DFT results

Task: estimate the PET-OMAD-S (machine-learned potential) result for tetragonal CuKH$_3$ [#140] ((001)-plane biaxial strain: -1.5%).
Answer: energy relative to the unstrained cell 0.845 meV/atom and mean in-plane stress, positive in tension -0.759 GPa

Task: estimate the PW91 result for Si7C [P3m1] (+1.6% uniaxial strain along [11-20], other dimensions held) (remark: doubtful: it includes the strain energy of another functional's geometry).
Answer: energy relative to the unstrained cell 1.868 meV/atom

Task: estimate the MACE-MPA-0 (machine-learned potential) result for rhombohedral magnesium metasilicate [#161] ((0001)-plane biaxial strain: +1.2%).
Answer: energy relative to the unstrained cell 4.144 meV/atom and mean in-plane stress, positive in tension 6.288 GPa

Task: estimate the DFT (LDA) result for monoclinic Pb$_6$SeS$_5$ [#12] ((010)-plane biaxial strain: -1.5%).
Answer: energy relative to the unstrained cell 3.790 meV/atom and mean in-plane stress, positive in tension -1.762 GPa

Q: What does DFT-PBE give for tetragonal Ti$_2$PbSrO$_6$ [#121] (+2.25% equibiaxial strain in (110), other strain components zero)?
A: The energy relative to the unstrained cell is 13.90 meV/atom and the mean in-plane stress, positive in tension is 7.910 GPa.

Q: What does MACE-MPA-0 (machine-learned potential) give for trigonal Sn$_2$Ge$_5$Si$_5$ [#156] (uniaxial strain ε = +1% along [11$\bar{2}$0])?
A: The energy relative to the unstrained cell is 0.638 meV/atom and the uniaxial stress, positive in tension is 0.852 GPa.

Task: estimate the DFT-PBEsol result for a two-dimensional (2D) nanosheet of ZnSn$_3$O$_4$ (biaxial in-plane strain ε = +4.5%) (remark: doubtful).
Answer: energy relative to the unstrained cell 32.05 meV/atom

Q: What does MACE-MPA-0 (machine-learned potential) give for monoclinic GaIn$_2$PAs$_2$ [#8] (uniaxial strain ε = -1% along [001])?
A: The energy relative to the unstrained cell is 0.609 meV/atom and the uniaxial stress, positive in tension is -0.737 GPa.

Q: What does rev-vdW-DF2 give for MoReTe4 [C2/m] (-1.2% uniaxial strain along [010]) (remark: doubtful)?
A: The energy relative to the unstrained cell is 1.027 meV/atom.

Task: estimate the rigid-ion Morse (force field) result for rhombohedral Ni$_3$MgO$_4$ [#166] ((11$\bar{2}$0)-plane biaxial strain: +2.4%).
Answer: energy relative to the unstrained cell 11.89 meV/atom and mean in-plane stress, positive in tension 8.265 GPa

Q: What does DFT (LDA) give for orthorhombic GaIn$_2$AsSb$_2$ [#31] (+2.4% strain along the [100] axis, no transverse cell relaxation)?
A: The energy relative to the unstrained cell is 4.852 meV/atom and the uniaxial stress, positive in tension is 2.136 GPa.

Q: What does PET-OMat-S (machine-learned potential) give for monoclinic GeSi$_2$C$_2$Sn [#8] ((100)-plane biaxial strain: -1.5%)?
A: The energy relative to the unstrained cell is 5.671 meV/atom and the mean in-plane stress, positive in tension is -3.981 GPa.

Task: estimate the PET-OMat-S+D3(BJ) (machine-learned potential) result for Al2AsSb [P3m1] (+2% uniaxial strain along [0001], other dimensions held).
Answer: energy relative to the unstrained cell 3.951 meV/atom and uniaxial stress, positive in tension 2.402 GPa

Task: estimate the DFT-PBEsol result for AgCuGa2Se4 [I-4] (+2% biaxial strain in the (001) plane).
Answer: energy relative to the unstrained cell 3.774 meV/atom and mean in-plane stress, positive in tension 1.295 GPa

Q: What does DFT (LDA) give for hexagonal SiGe [#187] ((10$\bar{1}$0)-plane biaxial strain: -1.5%)?
A: The energy relative to the unstrained cell is 6.059 meV/atom and the mean in-plane stress, positive in tension is -3.219 GPa.

Task: estimate the DFT-PBEsol result for BaAg2SnSe4 [I222] (-3% uniaxial strain along [001]).
Answer: energy relative to the unstrained cell 2.667 meV/atom and uniaxial stress, positive in tension -1.050 GPa

Task: estimate the GFN1-xTB (tight binding) result for beta-silicon nitride [#176] (uniaxial strain ε = +3% along [11$\bar{2}$0]).
Answer: energy relative to the unstrained cell 7.397 meV/atom and uniaxial stress, positive in tension 7.089 GPa

Q: What does Tersoff (force field) give for rhombohedral Ge$_9$Si [#160] ((0001)-plane biaxial strain: +1.2%)?
A: The energy relative to the unstrained cell is 3.674 meV/atom and the mean in-plane stress, positive in tension is 2.153 GPa.

Task: estimate the PET-MAD-S 1.6 (machine-learned potential) result for rhombohedral RbGeI3 [R3m] (-3% biaxial strain in the (10-10) plane).
Answer: energy relative to the unstrained cell 3.869 meV/atom and mean in-plane stress, positive in tension -0.515 GPa

Q: What does DFT-PBEsol give for zinc-blende GeC [F-43m] (+2% biaxial strain in the (001) plane)?
A: The energy relative to the unstrained cell is 10.10 meV/atom and the mean in-plane stress, positive in tension is 6.724 GPa.

Task: estimate the PW91 result for orthorhombic TiGeO$_4$ [#65] ((100)-plane biaxial strain: -2%).
Answer: energy relative to the unstrained cell 16.20 meV/atom and mean in-plane stress, positive in tension -12.69 GPa

Q: What does DFT-PBE give for Ga2InN3 [P-3m1] (-2% uniaxial strain along [11-20])?
A: The energy relative to the unstrained cell is 3.714 meV/atom and the uniaxial stress, positive in tension is -5.471 GPa.

Task: estimate the MACE-MPA-0 (machine-learned potential) result for Ge5SiN8 [Pm] (+1% uniaxial strain along [010], other dimensions held).
Answer: energy relative to the unstrained cell 1.413 meV/atom and uniaxial stress, positive in tension 3.651 GPa

Q: What does DFT-PBE give for monoclinic AlIn$_3$Sb$_3$As [#6] (uniaxial strain ε = +2.4% along [010])?
A: The energy relative to the unstrained cell is 3.045 meV/atom and the uniaxial stress, positive in tension is 1.138 GPa.